Q: What does rev-vdW-DF2//r2SCAN+rVV10 give for the reaction O-H* + Zr(NMe2)4 → O-Zr(NMe2)3* + HNMe2 (first ligand exchange) on hydroxylated beta-Ga2O3 (010) surface with 5.8 terminal and 5.8 bridging OH groups per square nanometre (1.37 nm² cell) (remark: not checked against measurements; other bonds change too)?
A: The energy of the separated products relative to the separated reactants is -1.47 eV, the reaction energy ΔE, separated reactants → adsorbed products (before desorption) is -2.30 eV and the desorption energy of the gas-phase product is 0.84 eV.

Q: What does optB88-vdW//rev-vdW-DF2 give for C6* (chain) → 2 CCC* on Ir(211) (chain-C6: a chain of bare carbon atoms) (remark: not checked against measurements)?
A: The reaction energy E_rxn, non-interacting separate adsorbates is -0.38 eV.

Q: What does RPBE//rev-vdW-DF2 give for AlI3(a) → AlI2(a) + I(a) on the Al-terminated (001) face of θ-CuAl2 (remark: this method puts whole depositions too far uphill)?
A: The reaction energy E_rxn, non-interacting separate adsorbates is -0.01 eV.

Q: What does rev-vdW-DF2//r2SCAN+rVV10 give for the reaction Ru(tmm)(CO)3 → C7H5O3Ru* + H* (by C-H scission; Ru(tmm)(CO)3 = tricarbonyl(trimethylenemethane)ruthenium) at a full inhibitor layer of butanal (bound by butanal → C4H7O* + ½ H2; 5.9 per nm²) on clean (110) facet of Mo (1.54 nm² cell) (remark: not checked against measurements; the inhibitors move aside, over an unknown barrier)?
A: The ΔE, separated reactants → adsorbed products is 2.31 eV.

Task: estimate the RPBE//rev-vdW-DF2 result for H loss from cyclo[C(CHCH)CHCHCHCH]* to the surface, giving cyclo[C(CHC)CHCHCHCH]* + H*, on Rh(111) (remark: not checked against measurements).
Answer: reaction energy E_rxn, non-interacting separate adsorbates 0.02 eV

Task: estimate the r2SCAN+rVV10 result for the reaction MoF6 → MoF5* + F* at a full inhibitor layer of acetylacetone (enol) (bound by Hacac → C5H7O2* + ½ H2; 3.4 per nm²), less one molecule per cell, on bare TiN(100) (1.78 nm² cell) (remark: not checked against measurements; other bonds change too).
Answer: ΔE, separated reactants → adsorbed products -4.60 eV

Task: estimate the PBE0-D3(BJ) on r2SCAN+rVV10 geometries result for the reaction Si-C + HF → Si-F + H-C of one molecule with one Si-C bond in non-crystalline SiBCN with 8 atom % H (represented by Si28B24N54C8H10) (at one 1.98 Å bond picked for a low transition state, with the attacked Si bonded to 3 N and 1 C, and the leaving C to 1 B and 3 Si at angles of 97°, 102° and 136° to the bond) (remark: the same calculation in r2SCAN+rVV10 missed its lab check on reaction energies; the glass is a bond-switching model; other bonds change too; this glass's gap and easiest reactions may be those of defects; the molecule splits at another bond first).
Answer: energy change on reaction, starting from the free gas and the gas-free glass (negative when favoured) 1.20 eV

Task: estimate the optB88-vdW//rev-vdW-DF2 result for the reaction CHCCH* → CHC* + CH* on Ni/Si-terminated NiSi(111) (remark: not checked against measurements).
Answer: reaction energy E_rxn, non-interacting separate adsorbates 0.69 eV

Task: estimate the optB88-vdW//r2SCAN+rVV10 result for the reaction Ru(C6H6)(chd) → C12H13Ru* + H* (by C-H scission; Ru(C6H6)(chd) = (benzene)(1,3-cyclohexadiene)ruthenium) on clean (110) facet of W (1.13 nm² cell) (remark: not checked against measurements).
Answer: ΔE_rxn (separated reactants → adsorbed products, surface annealed) -4.71 eV

Task: estimate the RPBE//rev-vdW-DF2 result for the reaction MoH(NH2)Cp2* + H* → Mo(NH2)Cp2* + H2* on Mo/N-terminated β-Mo2N(001) (remark: this method puts whole depositions too far uphill).
Answer: reaction energy E_rxn, non-interacting separate adsorbates 0.34 eV

Q: What does optB88-vdW//rev-vdW-DF2 give for H loss from cyclo[C(CH2CH3)CH2CH2CH2CH2]* to the surface, giving cyclo[C(CH2CH3)CH2CH2CH2CH]* + H*, on Ru(10-11) (remark: not checked against measurements)?
A: The reaction energy E_rxn, non-interacting separate adsorbates is -0.70 eV.

Q: What does rev-vdW-DF2//r2SCAN+rVV10 give for the etch step (*NH)2(*O)SiF + HF(g) → (*NH)2SiF2 + *OH (HF breaking the Si-O back bond) on a-Si2N2O (1.7 NH2 nm⁻², 3.4 OH nm⁻², 3.4 NH nm⁻²) (at the Si that starts bonded to F at 1.59, O at 1.64, N at 1.69 and N at 1.71 Å, whose 1.64 Å bond breaks, 1.18 nm² cell) (remark: not checked against measurements; its edge-sharing tetrahedra may be unusually reactive; one patch of a glass that a learned potential made; one site of one small amorphous model; the surface is metastable, as it has a lower form)?
A: The reaction energy from separated reactants to product is -0.64 eV.

Q: What does optB88-vdW//rev-vdW-DF2 give for CH2NH2(ads) → CH2NH(ads) + H(ads) on Al3Sc(111) with mixed Al/Sc termination (remark: not checked against measurements)?
A: The reaction energy E_rxn, non-interacting separate adsorbates is -0.63 eV.

Task: estimate the rev-vdW-DF2 result for the reaction between surface-bound AlBr and H that leaves Al and HBr adsorbed on an Al3Ta(110) surface terminated by aluminum (remark: this method puts whole depositions too far uphill; the surface itself rearranges).
Answer: reaction energy E_rxn, non-interacting separate adsorbates 1.06 eV

Task: estimate the rev-vdW-DF2 result for the reaction Ti(Cp)* → Ti* + (Cp)* on Si-terminated C54-TiSi2(111) (remark: this method puts whole depositions too far uphill; the surface itself rearranges).
Answer: reaction energy E_rxn, non-interacting separate adsorbates 1.96 eV

Task: estimate the optB88-vdW//rev-vdW-DF2 result for the reaction AlCpI* → Al(Cp)* + I* on Al/Co-terminated CoAl(110) (remark: this method puts whole depositions too far uphill).
Answer: reaction energy E_rxn, non-interacting separate adsorbates -0.41 eV

Task: estimate the r2SCAN on r2SCAN+rVV10 geometries result for the reaction Si-C + HF → Si-F + H-C of one molecule with one Si-C bond in a-SiCN:H with 39 at.% H (modeled as Si36N22C28H54) (at one 1.87 Å bond picked for a low transition state, with the attacked Si bonded to 4 C, and the leaving C to 1 H and 3 Si at angles of 85°, 104° and 123° to the bond) (remark: the same calculation in r2SCAN+rVV10 missed its lab check on reaction energies; the glass is a bond-switching model).
Answer: energy change on reaction, starting from the free gas and the gas-free glass (negative when favoured) -1.48 eV

Task: estimate the rev-vdW-DF2//r2SCAN+rVV10 result for the reaction [C4H9O3P]H* + MoCl5 → [C4H9O3P]MoCl4* + HCl at a full inhibitor layer of butylphosphonic acid (bound by BuPO3H2 + OH* → PC4H10O3* + H2O; 3.4 per nm²), less one molecule per cell, on amorphous TiO2 surface bearing 4.1 OH groups per nm² (1.46 nm² cell) (remark: not checked against measurements; one patch of a glass that a learned potential made; the reference layer relaxed to a lower form).
Answer: reaction energy between isolated reactants and isolated products -0.25 eV

Q: What does optB88-vdW//rev-vdW-DF2 give for the dissociation step *CH3N(CH3)CH2CN(CH3)CH3 → *CH3N(CH3)CCH2 + *N(CH3)2 on the (110) facet of NiAl terminated by both Al and Ni (remark: not checked against measurements)?
A: The reaction energy E_rxn, non-interacting separate adsorbates is -0.10 eV.

Q: What does optB88-vdW//rev-vdW-DF2 give for the reaction Mo((CH3)3CN)(N(CH3)2)* → Mo(N(CH3)2)* + (CH3)3CN* on Si-terminated hexagonal MoSi2(10-11) (remark: this method puts whole depositions too far uphill)?
A: The reaction energy E_rxn, non-interacting separate adsorbates is -0.46 eV.

Task: estimate the rev-vdW-DF2//r2SCAN+rVV10 result for the reaction O-H* + RuCp2 → O-Ru(C5H5)* + CpH (RuCp2 = bis(cyclopentadienyl)ruthenium) at a full inhibitor layer of acetic acid (bound by AcOH + OH* → C2H3O2* + H2O; 3.4 per nm²) on amorphous SiO2 surface bearing 4.1 OH groups per nm² (1.45 nm² cell) (remark: not checked against measurements; one patch of a glass that a learned potential made; the separated products may be too high; the slab has a lower form).
Answer: reaction energy between isolated reactants and isolated products 2.18 eV

Task: estimate the rev-vdW-DF2 result for COH* dissociation into OH* and C* on the Ru/Si-terminated (110) surface of CsCl-type RuSi (remark: not checked against measurements).
Answer: reaction energy E_rxn, non-interacting separate adsorbates -0.23 eV

Q: What does rev-vdW-DF2//r2SCAN+rVV10 give for the etch step (*N)2(*NH)SiF + PF3(g) → (*N)2SiF2 + *NH(PF2) (PF3 breaking the Si-N back bond (to *NH)) on β-Si3N4(0001) terminated with 6.0 NH2/nm² and 6.0 NH/nm² (1.50 nm² cell) (remark: not checked against measurements)?
A: The reaction energy from the separated reactants to the product is 2.71 eV.

Q: What does optB88-vdW//rev-vdW-DF2 give for the reaction OH* → H* + O* on Si-terminated tetragonal WSi2(112) (remark: not checked against measurements; the surface itself rearranges)?
A: The reaction energy E_rxn, non-interacting separate adsorbates is -0.19 eV.

Q: What does r2SCAN+rVV10 give for the reaction [C4H4N]* + HfCl4 → Cl* + [C4H4N]HfCl3 at a full inhibitor layer of pyrrole (bound by pyrrole + OH* → C4H4N* + H2O; 3.3 per nm²) on amorphous HfO2 with 6.7 OH per nm² (1.19 nm² cell) (remark: not checked against measurements; one patch of a glass that a learned potential made; other bonds change too)?
A: The reaction energy between isolated reactants and isolated products is -0.10 eV.

Q: What does r2SCAN+rVV10//rev-vdW-DF2 give for the reaction NH3* + I* → NH2* + HI* on Cu(111) (remark: not checked against measurements)?
A: The reaction energy E_rxn, non-interacting separate adsorbates is 2.29 eV.

Q: What does r2SCAN+rVV10 give for the etch step *AlF3 + HF(g) → *AlF3-F + H (on 1 O) (HF splitting its H-F bond) on fluorinated α-Al2O3(1-102), with 8.2 terminal F and 8.2 bridging F per nm² (1.22 nm² cell) (remark: not checked against measurements; a surface atom is also pulled from its site; other bonds change too; the product isn't quite the equation's; the surface is metastable, as it has a lower form)?
A: The reaction energy from separated reactants to product is -1.54 eV.

Q: What does HSE06-D3(BJ)//r2SCAN+rVV10 give for the reaction O-H* + Hf(MeCp)2Me2 → O-Hf(MeCp)Me2* + MeCpH (Hf(MeCp)2Me2 = dimethylbis(methylcyclopentadienyl)hafnium) on hydroxylated monoclinic ZrO2(-111) with 4.5 bridging OH nm⁻² (1.33 nm² cell) (remark: not checked against measurements)?
A: The ΔE, separated reactants → adsorbed products is -1.78 eV, the reaction energy between isolated reactants and isolated products is -0.89 eV, the overall reaction energy, separated reactants to separated products (annealed surface) is -1.44 eV and the E_des of the gaseous product is 0.88 eV.

Task: estimate the optB88-vdW//rev-vdW-DF2 result for the reaction RuH2* + H* → RuH* + H2* on Al-terminated RuAl(100) (remark: this method puts whole depositions too far uphill).
Answer: reaction energy E_rxn, non-interacting separate adsorbates 1.21 eV

Q: What does r2SCAN on r2SCAN+rVV10 geometries give for the reaction Si-H + H2 → Si-H + H2 of one molecule with one Si-H bond in Si44N62H26 model of a-SiN:H with 20% hydrogen content (at one 1.47 Å bond picked as typical, with the attacked Si bonded to 1 H and 3 N, and the leaving H to 1 Si) (remark: the same calculation in r2SCAN+rVV10 missed its lab check on reaction energies; the glass is a bond-switching model; an exchange, so it measures only a rearrangement of the glass)?
A: The E_products − E_reactants (free molecule and empty glass as reactants, byproduct removed to the gas phase) is 0.00 eV.

Task: estimate the optB88-vdW//rev-vdW-DF2 result for CH3N(CH)CH2(ads) → CH3N(CH)CH(ads) + H(ads) on RhAl(110) with mixed Al/Rh termination (remark: not checked against measurements).
Answer: reaction energy E_rxn, non-interacting separate adsorbates 0.32 eV

Task: estimate the RPBE//rev-vdW-DF2 result for loss of one H atom from adsorbed CH2C to the surface, forming CHC* and H*, on Si-terminated NiSi2(111) (remark: not checked against measurements).
Answer: reaction energy E_rxn, non-interacting separate adsorbates 0.67 eV